Q: What does HSE06 give for Si-site Mg (Mg_Si) in α-quartz SiO₂ (P3₂21, #154) (ground-state configuration in each charge state) (remark: the supercell may bias an open shell's anisotropy; not checked against measurements)?
A: The transition level above the valence band top at a hydrostatic volume change of -1.5% (-1/-2) is 3.003 eV, the transition level above the valence band top at a hydrostatic volume change of +1.5% (-1/-2) is 3.002 eV, the transition level above the valence band top at -2% biaxial strain in the (001) plane (-1/-2) is 2.988 eV, the transition level above the valence band top at +2% biaxial strain in the (001) plane (-1/-2) is 3.001 eV, the transition level above the valence band top at -1% strain under uniaxial stress along [100] in the most favourable orientation (-1/-2) is 3.002 eV and the transition level above the valence band top at +1% strain under uniaxial stress along [100] in the most favourable orientation (-1/-2) is 2.993 eV.

Task: estimate the r²SCAN result for the recoil ejection of SiHF2 from the surface of H-covered Si(111) (one H on each first-layer Si) after incorporating 1.7 HF units per nm² of surface (outward momentum normal to the surface imparted to the entire SiHF₂ moiety, attached via 1 Si–Si bond with its Si lying 0.65 Å beneath the topmost atom, 1.15 nm² simulation cell, 0 K) (remark: this method missed its lab check on differences between elements' cohesive energies).
Answer: frozen-atom removal energy (to take neutral SiHF2 far away with every atom frozen) 2.98 eV

Q: What does optB88-vdW//r2SCAN+rVV10 give for the reaction [C4H9O3P]H* + Hf(NEtMe)4 → [C4H9O3P]Hf(NEtMe)3* + HNEtMe (Hf(NEtMe)4 = tetrakis(ethylmethylamido)hafnium) at a full inhibitor layer of butylphosphonic acid (bound by BuPO3H2 + OH* → PC4H10O3* + H2O; 3.3 per nm²), less one molecule per cell, on amorphous HfO₂ surface with an OH density of 6.7 nm⁻² (slab cell with a surface area of 1.19 nm²) (remark: not checked against measurements; an unconfirmed saddle; one patch of a glass that a learned potential made)?
A: The transition-state energy (relative to the separated reactants) is -1.06 eV and the activation barrier (from the adsorbed state) is 0.64 eV.

Q: What does LAK on r2SCAN geometries give for an In atom (with a share of the trapped electrons; neighbours O at 2.15, 2.16, 2.27 and 2.43 Å; nearest metal Zn at 2.94 Å; 1.88 Å from the defect) at an O vacancy (charge 0; the missing O was bonded to 1 In and 2 Zn; nearest metals Zn at 1.9 Å, In at 1.9 Å, Zn at 2.3 Å, Ga at 2.8 Å and Ga at 3.0 Å) in glassy InGaZnO₄ (remark: such values missed their lab check, which had only other elements; a learned potential made the glass)?
A: The quadrupole coupling C_Q of ¹¹⁵In is 181 MHz and the field-gradient asymmetry η is 0.69.

Q: What does HSE06 ΔSCF on r2SCAN geometries give for B on Ge's site next to P on Ge's site in diamond-cubic Ge (Fd-3m) (at the measured lattice, charge 0, atom: P with 1 B at 2.06 Å and 3 Ge at 2.45 Å, part of the defect) (remark: such values missed their lab check, which had only other elements; one k-point can split like atoms by about 0.3 eV)?
A: The core-level P 2p binding-energy shift (relative to P on Ge's site at charge +1) is -0.14 eV.

Q: What does a mean-field microkinetic model on RPBE//rev-vdW-DF2 (worse than guessing on published processes) give for the MoCl₄/AlH₃(N(CH₃)₃) thermal ALD process for Mo on Mo(110) (doses: 10 Pa for 2 s then 100 Pa for 10 s, with 5 s purges) (remark: this model missed its lab check; saturation is unsure, as dense layers rebuild the surface; growth; the co-reactant alone keeps depositing its own metal)?
A: The net Mo growth per cycle (100 °C) is 14 atoms/nm².

Q: What does r2SCAN-D4/SMD//B3LYP-D4 give for the acidic hydrolysis of SiCl(OH)₂-Cl with H₃O⁺ in aqueous solution (Si–Cl bond scission) (3 additional explicit water molecules, 1 M etchant, associative mechanism) (remark: this method missed its lab check; probably too high, as the hydronium must stay beside the bond)?
A: The Gibbs energy of the reactant complex relative to the separated reactants (25 °C) is 27.4 kJ/mol, the Gibbs energy of the first transition state relative to the separated reactants (Si-O forms, 25 °C) is 68.1 kJ/mol, the Gibbs energy of the intermediate relative to the separated reactants (adduct, 25 °C) is 54.5 kJ/mol, the Gibbs energy of the second transition state relative to the separated reactants (Si-Cl breaks and H transfer, 25 °C) is 53.3 kJ/mol and the Gibbs energy of the product complex relative to the separated reactants (25 °C) is 18.7 kJ/mol.

Q: What does r2SCAN + Landauer transport give for the C-doped (21-31) twin boundary in hcp Ru (interstitial, 3.21 solute atoms/nm²) (remark: this method missed its lab check on pure metals' clean boundaries; may not be converged)?
A: The specific resistance added to the clean boundary's is -0.055 fΩ m², the specific resistance is 0.713 fΩ m², the mean electron reflection probability is 51.9 % and the Landauer conductance per area is 0.7285 ×10¹⁵ S/m².

Q: What does HSE06 ΔSCF on r2SCAN+rVV10 geometries give for a C atom (in C2H6AlO3; bonded to 2 H, O and Al) of the adsorbed product of the step O-AlMe2* + O3 → O-AlMe(CH2-OOOH)* (earlier: AlMe3 monomer binds at O-H and loses Me as CH4) on surface-hydroxylated (0001) α-Al₂O₃ (areal density of bridging OH = 15.3 nm⁻²) (0.73 nm⁻² coverage) (remark: not checked against measurements; the product may have lower forms)?
A: The core-level C 1s binding-energy shift (relative to C bonded to 3 H and Al in gaseous AlMe3) is -0.57 eV.

Q: What does detailed balance with unit sticking on optB88-vdW//rev-vdW-DF2 give for CH₃CHCH₂/Rh(111) (remark: the same calculation in rev-vdW-DF2 missed its lab check on binding energies)?
A: The log10 of the desorption rate constant in s⁻¹ (200 °C) is 4.1, the log10 of the desorption rate constant in s⁻¹ (300 °C) is 6.3 and the log10 of the desorption rate constant in s⁻¹ (400 °C) is 7.8.

Q: What does DD-RSH-CAM give for an Au interstitial (Auᵢ) in w-AlN?
A: The distance from the Au atom to its nearest neighbour, N (charge +3) is 2.16 Å, the distance from the Au atom to its nearest neighbour, N (charge +2) is 1.98 Å, the distance from the Au atom to its nearest neighbour, N (charge +1) is 1.96 Å and the distance from the Au atom to its nearest neighbour, N (charge -1) is 2.11 Å.